Simulation summary

When potassium chromium disulfide (KCrS2) (P-3m1) is calculated with DFT-LDA (remark: doubtful: it includes the strain energy of another functional's geometry), the formation enthalpy is -0.93 eV atom⁻¹. When a sheet of HgHI (P1) (2 layers) is calculated with HSE06+D3, the theoretical band-gap energy is 2.50 eV. When hafnium zirconium cobalt arsenide (HfZrCoAs) (P21/m) is calculated with GGA-PBEsol, the K0 is 159 GPa. When the (010) surface plane of cadmium zinc oxide (CdZnO2) (Pna21) (3.4 Å film) is calculated with HSE, the mean nearest-neighbour distance is 1.894 Å, the geometric slab thickness excluding atomic radii is 1.926 Å and the shortest interatomic distance is 1.820 Å.